We ran the bands' velocities (r2SCAN, with PBEsol's spin-orbit correction) on Ir5Pt4 (space group I4/mmm) and found that its bare plasma frequency from the r2SCAN functional, after any correction for spin-orbit effects is 5.33 eV.
When HfTa<sub>2</sub>C<sub>3</sub> (space group Immm) is calculated with the bands' velocities (r2SCAN, with PBEsol's spin-orbit correction), the bare plasma frequency from the r2SCAN functional, after any correction for spin-orbit effects is 6.77 eV.
When NaCl-type ScSb is calculated with the bands' velocities (r2SCAN, with PBEsol's spin-orbit correction), the bare plasma frequency from the r2SCAN functional, after any correction for spin-orbit effects is 2.58 eV.
When Zr2TaGe2 (space group P4/mbm) is calculated with the bands' velocities (r2SCAN, with PBEsol's spin-orbit correction), the bare plasma frequency from the r2SCAN functional, after any correction for spin-orbit effects is 3.40 eV.
We ran the bands' velocities (r2SCAN, with PBEsol's spin-orbit correction) on TiW<sub>7</sub> (space group Im-3m) and found that its bare plasma frequency from the r2SCAN functional, after any correction for spin-orbit effects is 5.26 eV.
When Hf<sub>4</sub>C<sub>3</sub>N (space group R-3m) is calculated with the bands' velocities (r2SCAN, with PBEsol's spin-orbit correction), the bare plasma frequency from the r2SCAN functional, after any correction for spin-orbit effects is 4.67 eV.
We ran the bands' velocities (r2SCAN, with PBEsol's spin-orbit correction) on Hf<sub>2</sub>ZnAl<sub>3</sub> (space group R-3m) and found that its bare plasma frequency from the r2SCAN functional, after any correction for spin-orbit effects is 3.28 eV.
We ran the bands' velocities (r2SCAN, with PBEsol's spin-orbit correction) on Ta<sub>2</sub>NiAs (space group P2<sub>1</sub>/m) and found that its bare plasma frequency from the r2SCAN functional, after any correction for spin-orbit effects is 3.27 eV.
When Ti5Sn3 (space group P63/mcm) is calculated with the bands' velocities (r2SCAN, with PBEsol's spin-orbit correction), the bare plasma frequency from the r2SCAN functional, after any correction for spin-orbit effects is 2.07 eV.
We ran the bands' velocities (r2SCAN, with PBEsol's spin-orbit correction) on ordered Zr<sub>0.5</sub>Ti<sub>0.5</sub>Te<sub>2</sub> (space group P2/m) and found that its bare plasma frequency from the r2SCAN functional, after any correction for spin-orbit effects is 1.70 eV.
When ZrSn<sub>2</sub> (space group Fddd) is calculated with the bands' velocities (r2SCAN, with PBEsol's spin-orbit correction), the bare plasma frequency from the r2SCAN functional, after any correction for spin-orbit effects is 4.62 eV.
When Ta<sub>3</sub>Zn (space group Fm-3m) is calculated with the bands' velocities (r2SCAN, with PBEsol's spin-orbit correction), the bare plasma frequency from the r2SCAN functional, after any correction for spin-orbit effects is 3.30 eV.